DFT results

PET-OMat-S (machine-learned potential) gives AlGaInN₃ (space group P3m1) (under biaxial strain of -1.5% in the (112̄0) plane) an average volume per atom of 10.2 Å³ per atom.